First-principles data

hybrid DFT (HSE06) gives the point defect Ni_i in zinc-blende ZnS (remark: a lower state may be missing; a further charge may be stable; this method missed its lab check) a maximum stable charge state, q_max of 2 e and a q_min (lowest stable charge state) of 0.00 e.
r2SCAN+rVV10 with HSE06 band edges gives the point defect W_i in Al2SbAs [P-4m2, #115] (ordered alloy) (remark: a lower state may be missing; a further charge may be stable; a charge may not be stable) a maximum stable charge state, q_max of 2 e.
r2SCAN with HSE06 band edges predicts that the point defect Cd_Ge in α-quartz germanium dioxide [P3_121, #152] (remark: the carriers may be the host's own; a charge may not be stable; a further charge may be stable) has a maximum stable charge state, q_max of 4 e.
r2SCAN with HSE06 band edges gives the point defect Rh_Ga in luzonite-type Ga3AlAs4 (ordered alloy) (remark: a charge may not be stable) a maximum stable charge state, q_max of 2 e and a q_min (lowest stable charge state) of -2 e.